{"compound": "MoIrCo₂", "space_group": "P4/mmm, tetragonal", "system": "on the lattice of TaIrCo2", "method": "PBEsol", "net magnetic moment μ [Bohr magnetons per atom]": 0.18}
{"compound": "ZrVGe₂", "space_group": "P4/mmm, tetragonal", "method": "LDA", "net magnetic moment μ [Bohr magnetons per atom]": 0.00}
{"compound": "VNb₂C", "space_group": "P6₃/mmc, hexagonal", "method": "PBE", "remark": "not the ground state", "net magnetic moment μ [Bohr magnetons per atom]": 0.37}
{"compound": "CdCo2Ge", "space_group": "Fm-3m", "method": "r2SCAN", "net magnetic moment μ [Bohr magnetons per atom]": 0.42}
{"compound": "Cr3Si-type V₃Ge", "system": "on the lattice of V3Si", "method": "PBEsol", "net magnetic moment μ [Bohr magnetons per atom]": 0.00}
{"compound": "CsVBr₃", "space_group": "P6₃/mmc, hexagonal", "method": "PBEsol", "net magnetic moment μ [Bohr magnetons per atom]": 0.60}
{"compound": "CsTiBr3", "space_group": "P63/mmc", "method": "LDA", "remark": "doubtful", "net magnetic moment μ [Bohr magnetons per atom]": 0.27}
{"compound": "A15 Cr₃Ge", "system": "on the lattice of Cr3Si", "method": "PBEsol", "net magnetic moment μ [Bohr magnetons per atom]": 0.00}
{"compound": "MgCuO2", "space_group": "P-4m2", "method": "PBE", "remark": "doubtful: a missing or small moment may come from starting with too little spin, or none", "net magnetic moment μ [Bohr magnetons per atom]": 0.00}
{"compound": "AgIr", "space_group": "P4/mmm, tetragonal", "method": "LDA", "net magnetic moment μ [Bohr magnetons per atom]": 0.00}
{"compound": "Ti₂CuGa", "space_group": "I4/mmm, tetragonal", "system": "on the lattice of Ti2CuAl", "method": "PBEsol", "net magnetic moment μ [Bohr magnetons per atom]": 0.00}
{"compound": "MoAg₂", "space_group": "Immm, orthorhombic", "method": "BLYP", "net magnetic moment μ [Bohr magnetons per atom]": 0.23}